| Formula | Space group | Case | Functional | Remark | Result | measured |
|---|---|---|---|---|---|---|
| Ba2Ge2Se5 | Pnma | - | r²SCAN+rVV10 | - | calculated band gap 1.57 eV | - |
| ThP2N4 | C2 | - | DFT-r2SCAN | - | G 75 GPa; Young's modulus 185 GPa | - |
| double perovskite Ba<sub>2</sub>YSbO<sub>6</sub> | - | - | DFT-HSE06 | - | formation enthalpy -2.76 eV atom⁻¹ | - |
| Ba<sub>2</sub>Ga<sub>7</sub>Sn | P-4m2, no. 115 | - | r²SCAN+rVV10 | - | mean atomic volume 23.2 A^3/atom | - |
| HgIn<sub>4</sub>Te<sub>3</sub> | P2/c, no. 13 | (10-1)-oriented surface | DFT-r2SCAN | on (10−1), O next to In, H to Te | H<sub>2</sub>O dissociation barrier relative to the adsorbed molecule at the r2SCAN level 1.12 eV; r2SCAN activation energy for H<sub>2</sub>O dissociation from the gas phase 0.72 eV; r2SCAN dissociative adsorption energy of H<sub>2</sub>O (adjacent fragments) 0.33 eV; DFT-r2SCAN transition-state energy for bond cleavage in H<sub>2</sub>O 0.722 eV | - |
| Ge<sub>5</sub>Se<sub>6</sub> | C2/m, no. 12 | - | DFT-r2SCAN | - | bulk elastic modulus 38 GPa | - |
| GdNi<sub>2</sub>Sn | Pmma, no. 51 | (001)-oriented surface | RPBE | - | E<sub>ads</sub> of COOH (RPBE) -0.61 eV; E<sub>ads</sub> of HCOO (RPBE) -2.09 eV; difference in adsorption energies ΔΔE_ads(COOH − HCOO) at the RPBE level 1.484 eV | - |
| Hf8CN4 | R-3m | - | DFT-r2SCAN | - | bulk elastic modulus 205 GPa | - |
| Zn<sub>2</sub>HfO<sub>4</sub> | C2/m, no. 12 | - | r²SCANh | - | formation enthalpy -2.53 eV atom⁻¹ | - |
| RaTaSe<sub>3</sub> | P6<sub>3</sub>/mmc, no. 194 | - | r²SCAN+rVV10 | - | bulk elastic modulus 51 GPa | - |
| Mg<sub>11</sub>Rh<sub>4</sub>In<sub>9</sub> | Cmmm, no. 65 | (110)-oriented surface | RPBE | relaxed again to a c axis 19% longer than its try's | E<sub>ads</sub> of OH (RPBE) -1.52 eV; ΔE_Cl (RPBE) -1.97 eV; RPBE ΔΔE_ads (Cl − OH) -0.447 eV | - |
| alpha-manganese(II) molybdate | C2/m, no. 12 | - | r²SCAN+U+rVV10 | - | magnetic moment 0.00 μB/atom | - |
| hexagonal tantalum heminitride | P-31m, no. 162 | (0001)-oriented surface, slab: large | the study of adsorption in BEEF-vdW (on RPBE's structures) | - | σ<sub>BEEF</sub>-vdW(ΔE<sub>ads</sub>(O)) 0.28 eV | - |
| LiLa2TaO6 | P21/c | - | DFT-HSE06 | - | formation enthalpy -3.23 eV atom⁻¹ | - |
| RaSr3Ti4O12 | I4mm | - | DFT-HSE06 | - | calculated E<sub>g</sub>^SOC 3.35 eV | - |
| Zr<sub>4</sub>TaAl<sub>3</sub> | I4/mcm, no. 140 | (210)-oriented surface | DFT-PBEsol | - | surface energy 1.99 J/m2 | - |
| La<sub>17</sub>FeSn<sub>6</sub>O<sub>36</sub> | P1, no. 1 | (001)-oriented surface | DFT-r2SCAN | - | surface energy 0.57 J/m2 | - |
| delafossite AgScO<sub>2</sub> | - | (01-12)-oriented surface | band alignment (HSE06, as a correction to r²SCAN) | - | HSE06 conduction band offset relative to GaN 0.58 eV; valence-band discontinuity ΔE<sub>v</sub> seen by holes from GaN (HSE06 hybrid functional) -0.24 eV; minimum carrier injection barrier from GaN at the lowest-energy surface in HSE06 -0.24 eV | - |
| Lu2TiO5 | Cmcm | - | DFT-r2SCAN | - | formation enthalpy -3.63 eV atom⁻¹ | - |
| Cu<sub>8</sub>Mg<sub>4</sub>Ge<sub>4</sub>PTe<sub>15</sub> | Cm, no. 8 | (310)-oriented surface | DFT-r2SCAN | - | surface energy 0.41 J/m2 | - |
| tungsten hemicarbide | Pbcn, no. 60 | - | DFT-r2SCAN | - | formation enthalpy -0.01 eV atom⁻¹ | W2C (P-3m1): formation enthalpy -26.4 kJ/mol (298 K) |
| Pd<sub>4</sub>PbSnBi<sub>2</sub> | Cm, no. 8 | - | r²SCAN+rVV10 | - | mean atomic volume 20.4 A^3/atom | - |
| CuMgInTe3 | I-42d | - | DFT-HSE06 | - | magnetic moment 0.00 μB/atom | - |
| Al$_2$Pd$_2$Ce | P4/nmm | - | DFT-r2SCAN | - | calculated band gap 0.00 eV | - |